crystal  symmetry  system  method  result
wurtzite cadmium sulfide  No. 186  +0.75% [0001]/[1-100] shear strain  vdW-DF-cx  lowest optical phonon frequency at Γ (imaginary shown as negative) 31.51 1/cm
rhombohedral NaGeCl$_3$  No. 161  +2.25% biaxial strain parallel to (0001)  GGA-PBEsol  lowest optical phonon frequency at Γ (imaginary shown as negative) 46.59 1/cm; mean electronic dielectric constant ε$_∞$ 3.260; direction-averaged n(0) 1.806; Δn (n$_e$ − n$_o$) -0.025
GaNbO4  I-4  +2% uniaxial strain along [110]  r2SCAN meta-GGA  lowest optical phonon frequency at Γ (imaginary shown as negative) 16.97 1/cm; mean electronic dielectric constant ε$_∞$ 2.352; direction-averaged n(0) 1.534
orthorhombic LiAuCa  No. 44  -  DFT-LDA  lowest optical phonon frequency at Γ (imaginary shown as negative) 55.62 1/cm
rhombohedral Al$_5$Ga$_2$Sb$_7$  No. 160  -  r2SCAN meta-GGA  lowest optical phonon frequency at Γ (imaginary shown as negative) 29.18 1/cm; average κ$_L$ at 300 K 36.26 W/m·K; lattice thermal conductivity perpendicular to the c axis at 300 K 40.38 W/m·K; c-axis component of the lattice thermal conductivity tensor at 300 K 28.01 W/m·K; lattice thermal conductivity (κ$_{xx}$ + κ$_{yy}$ + κ$_{zz}$)/3 at 300 K with one isotope per element 37.21 W/m·K
tetragonal tantalum arsenide (TaAs)  No. 109  -  vdW-DF2  lowest optical phonon frequency at Γ (imaginary shown as negative) 107.0 1/cm
brownmillerite barium indate  -  -  r2SCAN meta-GGA  lowest optical phonon frequency at Γ (imaginary shown as negative) 79.64 1/cm; mean electronic dielectric constant ε$_∞$ 4.164; direction-averaged n(0) 2.041
tetragonal CdK$_3$H$_5$  No. 140  -  MACE-MPA-0 (machine-learned potential)  lowest optical phonon frequency at Γ (imaginary shown as negative) 49.61 1/cm
HfTiMoCu  P4mm  on the lattice of HfTiMoPd  GGA-PBEsol  lowest optical phonon frequency at Γ (imaginary shown as negative) 101.7 1/cm
monoclinic sodium lanthanum titanate (NaLaTi$_2$O$_6$)  No. 12  -  SevenNet-0 (machine-learned potential)  lowest optical phonon frequency at Γ (imaginary shown as negative) 16.77 1/cm
trigonal H$_2$Mg$_2$O$_3$  No. 164  -  rVV10  lowest optical phonon frequency at Γ (imaginary shown as negative) 139.4 1/cm
orthorhombic SnInF$_5$  No. 71  +1.5% biaxial strain parallel to (001)  r2SCAN meta-GGA  lowest optical phonon frequency at Γ (imaginary shown as negative) 15.50 1/cm; mean electronic dielectric constant ε$_∞$ 2.540; direction-averaged n(0) 1.594